formula, functional, remark, energy of the substitutional C above the most stable state of C there [eV], energy of the interstitial C above the most stable state of C there [eV]
C diffusion along the Σ19 (116)[1-10] symmetric tilt grain boundary in bcc Mo, RPBE, the same calculation in r2SCAN missed its lab check, 1.09, 0.00